DFT results

HSE06 gives Rh(i) in sapphire (Al2O3) (charge 0, spin 1/2, about C1 symmetry, nucleus: O with 4 Al at 1.91 to 2.06 Å and 1 Rh at 2.26 Å, 2.26 Å from the atom with the most spin) a ¹⁷O principal hyperfine coupling constant (smallest in magnitude) of -49.2 MHz, an intermediate-magnitude principal value of the ¹⁷O hyperfine tensor of -49.3 MHz, a ¹⁷O A-tensor eigenvalue of largest magnitude of -76.5 MHz and an A_iso^core(¹⁷O) of 6.30 MHz.